| Compound | System | Functional | Remark | Result |
|---|---|---|---|---|
| Zr_Si near the o-phase Hf0.5Zr0.5O2(100)/amorphous SiO2 heterointerface | a-SiO2 side, 1.1 Å from interface 1, site with 4 O nearest neighbors | DFT-HSE06 | one site in one model; one charge is only metastable; this method missed its lab check | E(0/-1) − E_v, orthorhombic Hf0.5Zr0.5O2 5.60 eV; (0/-1) charge transition level relative to the o-Hf0.5Zr0.5O2 CBM, measured downward -0.04 eV; E(0/-1) − E_V, with E_V of amorphous SiO2 6.14 eV; trap level (0/-1) below E_C of a-SiO2 1.33 eV |
| an O vacancy with added N near the interface of orthorhombic Hf0.5Zr0.5O2(100) on amorphous Al2O3 | 0.0 Å into the amorphous Al2O3 from interface 1 | TASK | one site in one model; a metastable level in HSE06; the glass itself may hold the carrier; the same calculation in HSE06 missed its lab check | E(+3/+2) − E_v, orthorhombic Hf0.5Zr0.5O2 0.56 eV |